compound; space group; case; theory; remark; E_vac − E_F [eV]
SrPdGa2; R-3m, no. 166; (10-10)-oriented surface, d_slab = 9.9 Å; r2SCAN; -; 3.21
Sc2SiS; R-3m, no. 166; (11-20)-oriented surface, d_slab = 9.2 Å; HSE06; doubtful: this k-mesh is coarse for a metal; 4.12